Simulation summary

coherent, periodic multilayer of rock-salt-type MgO and BeO with layers parallel to (111), alternating 3 and 1 cation layers, zero stress, space group C2/m, pseudocubic axes with a ≤ b ≤ c by PBEsol on r²SCAN+rVV10 geometries (remark: not checked against measurements; the rock-salt cell is probably only metastable) -> mean Born dynamical charge of magnesium in the a direction 1.97 e, avg. Mg Born effective charge (BEC, bb component) 1.99 e, Born effective charge along c averaged over all Mg ions 1.99 e, mean Born dynamical charge of beryllium in the a direction 1.68 e, avg. Be Born effective charge (BEC, bb component) 1.82 e, Born effective charge along c averaged over all Be ions 1.82 e